RPBE on rescaled r2SCAN geometries gives the Ta_Al + O_i defect complex in cubic Al (Fm-3m) (108-site supercell) (remark: not checked against measurements; the interaction reaches far, so further shells and periodic images may matter; only an order of magnitude, with no vibrational entropy) a common logarithm of the equilibrium pair formation constant at 100 °C (pairs over the product of unbound solutes, each normalised per host atom, at infinite dilution) of 2.2 and a common logarithm of the equilibrium pair formation constant at 400 °C (pairs over the product of unbound solutes, each normalised per host atom, at infinite dilution) of 1.7.
a mean-field microkinetic model on optB88-vdW//rev-vdW-DF2 (worse than guessing on published processes) gives thermal ALD of Ni2Al3 on Al-terminated Ni2Al3(10-11) from Ni(tmeda)Cl2, then Al(CH3)3 (doses: 10 Pa for 2 s then 100 Pa for 10 s, with 5 s purges, tmeda: tetramethylethylenediamine) (remark: this model missed its lab check; the precursor already loosens a ligand as it lands; the model has no sink for the precursor's carbon, so any that stays limits growth; saturation is unsure, as dense layers rebuild the surface; no growth of Ni2Al3, with solid C favoured; that may be false, as this functional puts deposition too far uphill; not yet steady) a net GPC (Al, 200 °C) of 0.048 atoms/nm² and a net GPC (Ni, 200 °C) of 0.00 atoms/nm².
ωB97X-D3(BJ) gives gaseous VCl3I an electric dipole moment of 0.56 D.
PBEsol ΔSCF on r2SCAN+rVV10 geometries predicts that a Ru atom (bonded to 9 C, and to Al of the surface) of intact adsorbed Ru(EtCp)2 on bare AlN(10-10) (coverage 0.59 per nm²) (remark: its lab check passed, but had no case like this; partly dissociated, with a bond stretched by over 18%; its calibration, in a metal, may not carry over; less sure for a transition metal in a compound) has a BE(Ru 3d5/2) relative to E_vac of the surface prior to adsorption (single-line experimental calibration) of 284.96 eV.
harmonic transition-state theory on RPBE//rev-vdW-DF2 gives the reaction CH3OH* → CH2OH* + H* on Ru(10-15) precovered with 5.9 C2H5 per nm² (1.35 nm² cell) (remark: the layer rearranges into a higher form than its reference, and a lower one may exist; the layer rearranges into a lower form than its reference; the layer has a lower arrangement that the search missed; the barrier may be too high, as the path starts above the reactants' lowest state; the search may have missed a lower arrangement of the layer) a log10 of the site-normalized backward rate constant in s⁻¹ at unit coverages, 300 °C of 2.9.
r2SCAN+rVV10 gives the reaction SiH3* → SiH2* + H* (decomposition of an adsorbed fragment; the group's H moves to a surface Si atom that is two bonds from its site) at the two atoms of one dimer (Si-SiH3 and Si-H) on otherwise bare Si(001)-(2×1) strained +3.0% in plane (2.51 nm² cell) (remark: not checked against measurements; a bare dimer is flat rather than buckled in some state; on this stretched face a flat dimer may be lower) a ΔE to the best-site product found of -0.86 eV.
binary-encounter-Bethe (BEB) theory on G0W0 levels//ωB97X-D3(BJ) predicts that gaseous LaH(vinyl)2 (name: hydridodivinyllanthanum) (remark: not checked against measurements) has a total ionization cross section at an incident electron energy of 70 eV of 18.2 Å², a total ionization cross section at an incident electron energy of 100 eV of 17.2 Å², a total ionization cross section at an incident electron energy of 200 eV of 13.1 Å², a total ionization cross section at an incident electron energy of 500 eV of 7.45 Å² and a total ionization cross section at an incident electron energy of 1000 eV of 4.46 Å².
r2SCAN with semicore states gives a Ga atom (bonded to 4 O at 1.79 to 1.99 Å) in a-Ga-Zn-O (cation ratio Ga:Zn = 2:1) (defect-free, quenched sample 3) (remark: such values missed their lab check; a learned potential made the glass; the sign means little, as η is near 1) a ⁷¹Ga NMR quadrupolar coupling parameter C_Q of 22.1 MHz.
optB88-vdW on rev-vdW-DF2 geometries predicts that an ordered monolayer of the amine C18H39N (R-NH2 → RNH2*, R = octadecyl) on bare β-Mo2N-type tetragonal W2N(001) (remark: not checked against measurements; the uncoated surface has a lower, rebuilt form; a small difference, which magnifies errors) has an incremental reaction energy per added molecule (3.64 → 5.46 nm⁻², negative if exothermic) of -3.0 eV.
HSE06-D3(BJ)//r2SCAN+rVV10 gives the reaction SnBr3* + F* → Sn vacancy + SnFBr3(g) at a top Sn atom (originally bonded to 6 F) on SnF4(001) (1.65 nm² cell) (remark: not checked against measurements; a state may be metastable) an etch product desorption energy of 2.17 eV.
HSE06 ΔSCF on r2SCAN geometries predicts that a random atom in amorphous 10:1:1 indium-gallium-zinc oxide (defect-free) (remark: not checked against measurements; a learned potential made the glass) has a mean shift in In 3d core-electron binding energy (ΔCEBE) across 14 sites, measured from the indium average in the defect-free film of 0.05 eV, an In 3d chemical shift with respect to the average In 3d binding energy in the defect-free film, lowest of 14 sites of -0.28 eV, a XPS binding-energy shift of In 3d from the indium average in the defect-free film (highest value among 14 sites) of 0.32 eV, an In 3d binding energy shift scatter (1σ, 14 sites) of 0.18 eV, a site-averaged In 3d CLS in 5-fold oxygen coordination (6 sites, site BE minus mean In BE in the defect-free film) of 0.12 eV and a site-averaged In 3d CLS in 6-fold oxygen coordination (8 sites, site BE minus mean In BE in the defect-free film) of 0.01 eV.
HISS predicts that a Se vacancy with added 2 H near the interface of amorphous Al2O3 on monolayer WSe2 (1.6 Å into the monolayer WSe2 from interface 1) (remark: one site in one model; includes a wider rearrangement of the stack; not checked against measurements) has an E_bind(2 H) referenced to free atoms, positive for binding, q = 0 for both initial and final states of 5.19 eV, an E_bind(2 H) referenced to free atoms, positive for binding, q = -1 for both initial and final states of 5.26 eV, an E_bind(2 H) referenced to free atoms, positive for binding, q = -2 for both initial and final states of 5.70 eV, a binding energy (positive if bound) relative to 2 free H atoms (Fermi level at the VBM of monolayer WSe2) of 6.79 eV, a binding energy (positive if bound) relative to 2 free H atoms (Fermi level at mid-gap of monolayer WSe2) of 5.62 eV and a binding energy (positive if bound) relative to 2 free H atoms (Fermi level at the CBM of monolayer WSe2) of 5.59 eV.
RPBE gives a single Ti adatom on Mo(211) (remark: the same calculation in r2SCAN+rVV10 missed its lab check on metal adatoms) an atomic adsorption energy with respect to the isolated atom (negative means binding) of -5.021 eV.
HSE06 hybrid DFT predicts that S on Si's site with added H near the interface of Si3N4 on Si(001) (3.3 Å into the Si from interface 1) (remark: one site in one model; this method missed its lab check) has an isotropic Si-29 hyperfine coupling constant of the atom with the largest spin density, charge state +2 of -211.5 MHz.
LAK on r2SCAN geometries predicts that an O atom (bonded to 1 Ga and 3 Zn; to 1 In, 1 Ga and 2 Zn without the defect; 3.68 Å from the defect) at interstitial H (charge -1; as a hydroxyl; nearest metals Zn at 2.7 Å, Ga at 2.7 Å, Ga at 2.9 Å, In at 2.9 Å and Ga at 3.2 Å) in amorphous 1:3:2 indium-gallium-zinc oxide (remark: such values missed their lab check; a learned potential made the glass; metals trap two of the electrons, and in HSE06 such forms are almost never as stable as charge +1) has a C_Q (e²qQ/h) of ¹⁷O of -4.10 MHz.
DD-PBE0 on HSE06 geometries predicts that Os on Hf's site in monoclinic HfO2 (P21/c) (charge +1, spin 3/2, about C1 symmetry, nucleus: Hf with 7 O at 2.03 to 2.33 Å, 3.37 Å from the atom with the most spin) (remark: hardly checked against measurements for such a metal; the isotropic part lacks core polarization) has an isotropic component of the ¹⁷⁷Hf hyperfine tensor of 7.80 MHz and a ¹⁷⁷Hf anisotropic hyperfine parameter b (A∥ = a + 2b) of 0.54 MHz.
PBE0-D3(BJ) on r2SCAN+rVV10 geometries gives the reaction Al-O + HBr → Al-Br + H-O of one molecule with one Al-O bond in Al2SiO5 (amorphous) (at one 1.81 Å bond picked as typical, with the attacked Al bonded to 4 O, and the leaving O to 3 Al at angles of 110° and 115° to the bond) (remark: a learned potential made the glass; the attacked bond doesn't fully break) a theoretical Γ-point band gap of the cell at the transition state of 6.41 eV.
r2SCAN molecular dynamics predicts that the recoil ejection of Cu from the surface of initially bare Cu(111), then modified (added O: 1.5 per nm²) (kick along the outward normal to the Cu atom, which has 9 Cu-Cu and 1 Cu-O bonds to the surface and lies 1.09 Å below the highest atom, 0.66 nm² cell at 0 K, one trajectory after a recoil of 6.243 eV) has a peak retarding force on the recoiling copper atom of 1.89 eV/Å, an upward displacement of the Cu atom at maximum force of 2.08 angstrom, an exit angle relative to the surface normal as the copper breaks free of 41 degrees, an in-plane kinetic energy of Cu on leaving the surface of 0.14 eV, a slab kinetic energy as the Cu atom clears the surface of 0.34 eV and a maximum slab-atom displacement d_max as the Cu clears the surface of 1.05 angstrom.
RPBE//rev-vdW-DF2 gives the O-assisted conversion of cod* into cyclo[CCH2CH2CHCHCH2CH2CH]* + OH* on Ir(100) (cod: 1,5-cyclooctadiene) (remark: not checked against measurements) a reaction energy relative to isolated adsorbed species, without coadsorbate interactions of -0.13 eV.
PBE0-D3(BJ)/SMD//B3LYP-D4 predicts that the reaction of H2O2 with Y(OH)F(H2O)–OY(OH)2(H2O) (model compound for Y2O3) in water that cleaves the Y–O linkage but not the reagent's O–O bond (3 further explicit waters, etchant at 1 mol/L, a path on which the metal first binds the new group) (remark: this method missed its lab check; includes the metal's uptake of water; the metal may hold too few waters; forms with a further bridge, which can be much lower, were left out) has a Gibbs free energy of the reactant complex relative to the separated reactants at 25 °C of -73.1 kJ/mol, an activation free energy ΔG‡ from the isolated reactants to TS1 at 25 °C (H transfer with formation of the Y-O bond) of -52.6 kJ/mol, a ΔG(separated reactants → intermediate) at 25 °C, with the bond still intact and a new ligand other than water on the metal of -79.0 kJ/mol, a G_rel(TS2) at 25 °C (Y–O bond rupture, isolated reactants = 0) of -47.8 kJ/mol and a ΔG of the product complex vs. separated reactants (25 °C) of -64.3 kJ/mol.
ωB97M-V/C-PCM//B3LYP-D4 gives the aqueous cleavage of the Si-N bond of Si(SiH3)3-NHSiH3 (a cluster model of silicon-rich nitride) by acid hydrolysis with H3O⁺ (3 further explicit waters, etchant at 1 mol/L, associative path) (remark: this method missed its lab check; rough, as its top isn't a saddle; ωB97M-V's Si-N barriers are far below those from measured etch rates) a ΔG‡ at 25 °C (maximum rise in G from the reactants or any prior minimum) of 43.0 kJ/mol and a decadic logarithm of the Eyring–Polanyi rate per bond in s⁻¹ at 25 °C with etchant at 1 mol dm⁻³ of 5.3.
r2SCAN meta-GGA predicts that a Zn atom (bonded to 4 O; 3.14 Å from the defect) at interstitial H (charge -1; as a hydroxyl; nearest metals Zn at 2.5 Å, Zn at 2.7 Å, Zn at 2.8 Å, Zn at 2.8 Å and Ga at 3.0 Å) in amorphous 1:1:4 indium-gallium-zinc oxide (remark: such values missed their lab check; a learned potential made the glass; metals trap two of the electrons, and in HSE06 such forms are almost never as stable as charge +1; the sign means little, as η is near 1) has a ⁶⁷Zn quadrupole coupling constant (C_Q) of -13.2 MHz and a quadrupolar asymmetry parameter η_Q of 0.93.
rev-vdW-DF2 predicts that Si2Cl6(ads) on NbSi2(10-12) (Si-term., 3.3 N(CH3)2/nm² preadsorbed) (1.53 nm² cell) (remark: an adsorbed state may be short-lived) has a longest chlorine-silicon bond length in the adsorbate of 2.06 angstrom and a Si–Si bond length in the adsorbate of 2.35 angstrom.
r2SCAN molecular dynamics gives the recoil ejection of WO from the surface of initially bare W(110), then modified (added O: 4.7 per nm²) (kick along the outward normal to the group WO as a whole with ligands that it shared with its neighbours, which has 10 W-W, 1 W-O and 2 O-W bonds to the surface and whose W lies 1.15 Å below the highest atom, 0.85 nm² cell at 0 K, one trajectory after a recoil of 16.07 eV, the departing fragment being the kicked atoms with any ligands that hung on them, less any that have broken away) a perpendicular kinetic energy of the ejecting fragment, t = 133.54 fs of 2.74 eV, a perpendicular kinetic energy of the ejecting fragment, t = 166.64 fs of 1.53 eV and a perpendicular kinetic energy of the ejecting fragment, t = 207.06 fs of 1.25 eV.